## aqueous conversion of [Pb(NH2OH)(H2O)5]²⁺ (distorted pentagonal pyramidal, singlet, ligand bound by 1 O on N, protonated at amine N) to [Pb(NH2OH)(H2O)3]²⁺ (seesaw, singlet, ligand bound by 1 O on N, protonated at amine N), balanced by liquid water; ligand, in any protonation state: hydroxylamine
PBE0-D3(BJ)/SMD//B3LYP-D4 with no outer waters results
remark: not checked against measurements
ΔG° at 25 °C: -13.6 kJ/mol